Compound & Method & Closest C(ads)–Rh(surf) contact [Å] & r$_{max}$(C–C), adsorbate-internal bonds [Å] \\
\hline
cyclic CCCH$_{2}$CHCHCCH$_{2}$CH adsorbed on the Rh(211) surface & rev-vdW-DF2 & 2.06 & 1.55 \\